Crystal; Space group; System; Method; Remark; Result
BiSrLi(1 0 0); Pnma; 4.0 Å film; HSEsol; -; VBM depth below vacuum 3.00 eV
Rh2CaGe2; P4/nmm; -; HSE; -; DOS near E_F (about ±0.2 eV) 0.352 states/eV per atom
CuFe2Zr3; P4/mmm; -; GGA-PBEsol; without LO-TO splitting; ω_max(Γ) 231 cm-1
SnPtTa6; Pm-3; neutral missing Pt atom (v(Pt)), 32-atom cell; r²SCAN; -; DOS near E_F (about ±0.4 eV) 1.020 states/eV per atom
ZrGeO4; I41/a; Ga substituting for Zr (Ga(Zr)), 1 in 8; r²SCAN; -; "total spin moment per cell 1 μ_B; highest spin moment of any atom 0.075 μ_B"
Pt7CuBa4; C2221; middle pair; HSE; -; DOS near E_F (about ±0.4 eV) 0.356 states/eV per atom
AlZr4(0 0 1); I4/m; 8.5 Å film; optB88-vdW; -; DOS near E_F (about ±0.2 eV) 1.256 states/eV per atom
AlCu2Pt4Ru; P4/mmm; neutral Al on the Ru site (Al(Ru)), 32-atom cell; GGA-PBEsol; -; DOS near E_F (about ±0.4 eV) 0.806 states/eV per atom